DFT results

GaSb (#216), 1/6[11-2](111) slip, glide-set plane, 2% in-plane biaxial compression
functional: DFT (r2SCAN)
remark: not checked against measurements
unstable stacking fault energy γ_usf with relaxation only normal to the slip plane: 1188 mJ/m²
position of the unstable stacking fault as a fraction of the slip vector (normal relaxation only): 0.5
peak restoring shear stress from the GSFE curve, normal-only relaxation: 16.54 GPa
GSFE at full slip (normal relaxation only): 45.6 mJ/m²

GaP (#216), 1/6[11-2](111) slip, glide set, p = 2×10²⁰ cm⁻³
functional: DFT (r2SCAN)
remark: not checked against measurements
unstable stacking fault energy γ_usf with relaxation only normal to the slip plane: 1360 mJ/m²
position of the unstable stacking fault as a fraction of the slip vector (normal relaxation only): 0.5
peak restoring shear stress from the GSFE curve, normal-only relaxation: 19.70 GPa
GSFE at full slip (normal relaxation only): 45.8 mJ/m²

WSi2 (#139), 1/2[1-11](110) slip, interlayer distance across the slip plane: 2.27 Å
functional: LDA on r²SCAN geometries
remark: not checked against measurements
unstable stacking fault energy γ_usf with in-plane relaxation also allowed: 2093 mJ/m²

BN (F-43m), slip by 1/2[1-10] on (111), in the shuffle set, with 2×10²⁰ free electrons per cm³
functional: LDA on r²SCAN geometries
remark: not checked against measurements
unstable stacking fault energy γ_usf with in-plane relaxation also allowed: 6710 mJ/m²

InP (#186), 1/3[-1-123](11-22) slip, interlayer distance across the slip plane: 1.33 Å
functional: HSE06 on r²SCAN geometries
remark: not checked against measurements
unstable stacking fault energy γ_usf with relaxation only normal to the slip plane: 1617 mJ/m²

CdS (#216), 1/2[110](001) slip, interlayer distance across the slip plane: 1.47 Å
functional: PBEsol on r²SCAN geometries
remark: not checked against measurements
unstable stacking fault energy γ_usf with in-plane relaxation also allowed: 1144 mJ/m²

Ga2O3 (#12), slip on (001) with slip vector [010], 0.72 Å separation of the atomic planes across the slip cut, lattice constants a > c > b
functional: LDA on r²SCAN geometries
remark: not checked against measurements
unstable stacking fault energy γ_usf with relaxation only normal to the slip plane: 683 mJ/m²

CdTe (F-43m), slip by 1/6[11-2] on (111), in the glide set, with 10×10²⁰ free electrons per cm³
functional: PBEsol on r²SCAN geometries
remark: not checked against measurements
unstable stacking fault energy γ_usf with relaxation only normal to the slip plane: 532 mJ/m²
GSFE at full slip (normal relaxation only): 22.2 mJ/m²

TaAl3 (#139), slip on (112) with slip vector [1-10], interlayer distance across the slip plane: 2.29 Å
functional: DFT (r2SCAN)
remark: not checked against measurements
unstable stacking fault energy γ_usf with relaxation only normal to the slip plane: 1192 mJ/m²
position of the unstable stacking fault as a fraction of the slip vector (normal relaxation only): 0.31
peak restoring shear stress from the GSFE curve, normal-only relaxation: 13.73 GPa

Si (Fd-3m), slip by 1/2[1-10] on (111), in the shuffle set, under 2% compressive biaxial strain in the plane
functional: PBEsol on r²SCAN geometries
remark: not checked against measurements
unstable stacking fault energy γ_usf with in-plane relaxation also allowed: 1273 mJ/m²

GaN (#186), 1/3[-12-10](10-10) slip, interlayer distance across the slip plane: 1.84 Å
functional: HSE06 on r²SCAN geometries
remark: not checked against measurements
unstable stacking fault energy γ_usf with relaxation only normal to the slip plane: 2599 mJ/m²

BP (#216), 1/2[110](001) slip, interlayer distance across the slip plane: 1.13 Å
functional: LDA on r²SCAN geometries
remark: not checked against measurements
unstable stacking fault energy γ_usf with relaxation only normal to the slip plane: 5967 mJ/m²

Cu3Au (#221), 1/6[11-2](111) slip, 2.09 Å between the planes across the cut, 3% out-of-plane compressive strain, constant-stress enthalpy including the work done against the normal load
functional: DFT (r2SCAN)
remark: not checked against measurements
unstable stacking fault energy γ_usf with relaxation only normal to the slip plane: 258 mJ/m²
position of the unstable stacking fault as a fraction of the slip vector (normal relaxation only): 0.6
peak restoring shear stress from the GSFE curve, normal-only relaxation: 4.47 GPa
GSFE at full slip (normal relaxation only): 213 mJ/m²

AlN (#186), 1/3[-12-10](10-10) slip, cut between planes with d = 1.79 Å, hole carrier density 10×10²⁰ cm⁻³
functional: DFT (r2SCAN)
remark: not checked against measurements
unstable stacking fault energy γ_usf with relaxation only normal to the slip plane: 2716 mJ/m²
position of the unstable stacking fault as a fraction of the slip vector (normal relaxation only): 0.5
peak restoring shear stress from the GSFE curve, normal-only relaxation: 27.91 GPa

RuAl (Pm-3m), slip by [001] on (110)
functional: PBEsol on r²SCAN geometries
remark: not checked against measurements
unstable stacking fault energy γ_usf with relaxation only normal to the slip plane: 1235 mJ/m²

TiSi2 (#63), slip on (001) with slip vector [100], d = 1.78 Å between the atomic planes on either side of the cut, cell setting with a < c < b
functional: RPBE on r²SCAN geometries
remark: not checked against measurements
unstable stacking fault energy γ_usf with in-plane relaxation also allowed: 1305 mJ/m²